Computed values

## interstitial Hf impurity in hydrogenated silicon nitride dielectric (amorphous SiN:H, [H] = 20 at.%), EF halfway between the valence and conduction band edges
r2SCAN results
remark: not checked against measurements; the glass is a bond-switching model; no lower charge was tried
energetically favoured charge state: 0.00 e

## BN (F-43m), S on N's site next to a vacancy of B, charge +1, spin 1/2, about Cs symmetry, nucleus: S with 3 B at 1.88 to 1.89 Å, part of the defect, 2.37 Å from the atom with the most spin
HSE06 results
remark: may be spin-contaminated; the isotropic part lacks core polarization
isotropic hyperfine parameter a for ³³S: 61.2 MHz
b(³³S) [A∥ = a + 2b]: 10.3 MHz

## surface reaction CF3C(O)CC(CF3)O* → CF2C(O)CC(CF3)O* + F* over θ-CuAl2(101) (Al/Cu termination)
r2SCAN+rVV10//rev-vdW-DF2 results
remark: the same calculation in rev-vdW-DF2 missed its lab check
reaction barrier measured from the adsorbed reactant: 0.26 eV

## Me-amd* + NH3* → HMe-amd* + NH2* on the Co(0001) surface, HMe-amd: N,N'-dimethylacetamidine, Me-amd: N,N'-dimethylacetamidinate
r2SCAN+rVV10//rev-vdW-DF2 results
remark: the same calculation in rev-vdW-DF2 missed its lab check
activation energy relative to the separately adsorbed reactants: 1.04 eV